First-principles data

Compound	Space group	System	Theory	Remark	Result
MnN2Se2	P-3m1	+3% equibiaxial strain in (0001), other strain components zero	rev-vdW-DF2	-	net magnetic moment 0.57 μB/atom
lanthanum iron germanide (La3Fe2Ge4)	C2/m	+2.4% shear, axes [100] and [010]	GGA-PBEsol	-	density of states within about 0.2 eV of the Fermi level 0.857 states/eV per atom; spin polarisation near the Fermi level -12.14 %; largest spin moment on one atom 0.376 μB; energy relative to the unstrained cell 2.487 meV/atom; shear stress 1.605 GPa
ytterbium indium carbide (Yb3InC)	Pm-3m	ε_[111] = -1%, uniaxial	CHGNet 0.3.0 (machine-learned potential)	-	volume 25.4 Å³/atom
magnesium silver fluoride (Mg2AgF5)	Cmcm	-	SevenNet-l3i5 (machine-learned potential)	-	volume 13.1 Å³/atom
Ge4Si3C	R3m	(11-20)-plane biaxial strain: -1.5%	r²SCAN	-	density of states within about 0.2 eV of the Fermi level 0.052 states/eV per atom; energy relative to the unstrained cell 5.872 meV/atom; mean in-plane stress, positive in tension -3.321 GPa
mercury(I) iodide	I4/mmm	under 2 GPa pressure	rev-vdW-DF2	-	calculated smallest direct gap 1.460 eV
magnesium nickel oxide (MgNi2O3)	C2/m	-	HSE	doubtful: two programs disagree under PBEsol	energy relative to the Immm order -2.178 meV/atom
silver bismuth selenide (Ag3BiSe4)	I-42m	(001)-plane biaxial strain: -2.4%	HSE	-	calculated band gap 0.00 eV